DFT results

When an Al atom (bonded to 5 O at 1.81 to 1.94 Å; bonded to the added O; 2.6 Å into the amorphous Al2O3 from the electrode's outer plane) at interstitial O (1.1 Å outside the electrode's outer plane) in a stack of amorphous Al₂O₃ layer between (110)-oriented molybdenum electrodes with an additional 6.2 oxygen atoms per square nanometre is calculated with LAK ΔSCF on r2SCAN geometries (remark: atoms' shifts narrowly missed their lab check; one small model of the interface; the stack has a lower, rebuilt form; the shift's zero is unsure by a few tenths of an eV; the frozen core made Al's shifts 12% off in test molecules), the EB(Al 2p) − ⟨EB⟩(Al 2p in defect-free amorphous Al₂O₃, 3–5.5 Å from the metal) is -0.28 eV.
We ran r2SCAN molecular dynamics on the recoil ejection of AlCl from the surface of α-phase Al₂O₃(0001), bare before modification, O replaced by 2 Cl, 5.1 per nm² (kick along the outward normal to the group fragment of 1 Al and 1 Cl as a whole with ligands that it shared with its neighbours, which has 2 Al-O, 2 Al-Cl and 1 Cl-Al bonds to the surface and whose Al lies 4.32 Å below the highest atom, 1.37 nm² cell at 0 K, one trajectory after a recoil of 9.972 eV) (remark: may be off, as the trajectory didn't conserve energy well) and found that its ΔE_pot at 9.49 fs is 1.62 eV, its ΔE_pot at 21.61 fs is 3.70 eV, its ΔE_pot at 35.12 fs is 4.94 eV, its ΔE_pot at 53.47 fs is 6.26 eV, its ΔE_pot at 87.62 fs is 5.69 eV and its ΔE_pot at 124.42 fs is 5.42 eV.
We ran HSE06 on r2SCAN geometries on an O atom (bonded to 2 In and 1 Ga; to 3 In and 1 Ga without the defect; 2.87 Å from the defect) at an O vacancy with one H 3.3 Å away (charge -1; as H on metal; the missing O was bonded to 1 In and 2 Ga; the metals nearest to the vacant site are In at 1.5 Å, Ga at 1.7 Å, Ga at 2.7 Å, Ga at 3.5 Å and In at 3.7 Å) in indium gallium oxide (amorphous, 1 In per 1 Ga) (remark: such values missed their lab check; a learned potential made the glass; metals trap two of the electrons, and in HSE06 such forms are almost never as stable as charge +1) and found that its C_Q(¹⁷O) is 4.40 MHz.
When an O atom (bonded to 1 In and 3 Ga; 3.41 Å from the defect) at an O vacancy (charge +2; the missing O was bonded to 1 In and 2 Ga; nearest metals Ga at 1.9 Å, Ga at 2.3 Å, In at 2.5 Å, In at 3.0 Å and Ga at 3.2 Å) in amorphous In-Ga-Zn-O (In:Ga:Zn = 2:3:1) is calculated with r2SCAN (remark: such values missed their lab check; a learned potential made the glass), the C_Q(¹⁷O) is 3.85 MHz and the ηQ is 0.44.